* *CO₂ → *CO + *O on Rh(111) predosed with oxygen to 9.9 atoms nm⁻², 1.01 nm² of surface per periodic cell: rev-vdW-DF2 (remark: the layer rearranges into a higher form than its reference, and a lower one may exist; the search may have missed a lower arrangement of the layer) breaking O-C bond distance at the TS 1.92 Å, magnitude of the imaginary vibrational wavenumber at the saddle point, slab kept rigid 344 1/cm, net adsorbate charge at the transition state from Bader analysis -0.60 e, zero-point energy correction to the forward activation energy -0.06 eV
* *CO₂ → *CO + *O on Ir(111) predosed with oxygen to 9.7 atoms nm⁻², 1.03 nm² of surface per periodic cell: rev-vdW-DF2 (remark: the layer rearranges into a higher form than its reference, and a lower one may exist; the search may have missed a lower arrangement of the layer) breaking O-C bond distance at the TS 1.89 Å, magnitude of the imaginary vibrational wavenumber at the saddle point, slab kept rigid 294 1/cm, net adsorbate charge at the transition state from Bader analysis -0.64 e, zero-point energy correction to the forward activation energy -0.05 eV